Formula  Symmetry  Case  Theory  E_surf [J m-2]  observed
monoclinic Pt5Ni7 intermetallic  C2/m  (001) surface, thickness t = 11.0 Å  MEAM (force field)  1.93  -
PtAg  P4/nmm  (110) surface, 5.9 Å film  PBEsol  1.72  -
anatase TiO2  -  (110) surface, thickness t = 5.3 Å  r²SCAN  1.21  TiO2 (anatase, I41/amd): mean surface energy 0.74 J/m² (anhydrous surface)
orthorhombic CsO (cesium oxide)  Cmce  (110) surface, thickness t = 15.9 Å  PET-OMAD-S (machine-learned potential)  0.22  -